Within r²SCAN, AlTi4N3 (P63/mmc) is found to have a Drude plasma energy ħΩ_p of 1.70 eV, an RMS Fermi velocity of 2.99 ×10⁵ m/s, a figure of merit ρ_0λ of 53.9 ×10⁻¹⁶ Ω m², a smallest principal plasma frequency of 1.66 eV, a largest principal value of ω_p of 1.78 eV and a ρλ along the most favorable axis of 51.0 ×10⁻¹⁶ Ω m².